Calculated properties

PBEsol predicts that MnAu2Ag6 [#2] (+2% uniaxial strain along [100]) has a lattice constant a of 4.077 Å, a lattice constant b of 6.277 Å, a lattice constant c of 6.470 Å, a density of 12.23 g/cm³, a mean distance to the nearest neighbour of 2.814 Å and a shortest distance from Au to its first shell of neighbours of 2.800 Å.